Crystal; System; Functional; Remark; Work function of the bare surface [eV]
pristine Cu(111); ordered monolayer of the thiol C2H6S (R-SH → RS* + ½ H2, R = ethyl), 5.21 molecules per nm², 2 per cell; BEEF-vdW on rev-vdW-DF2 geometries; not checked against measurements; 4.99
bare Mo(110); ordered monolayer of the carboxylic acid C7H6O2 (R-COOH → RCOO* + ½ H2, R = phenyl), 4.09 molecules per nm², 2 per cell; BEEF-vdW on rev-vdW-DF2 geometries; not checked against measurements; 4.80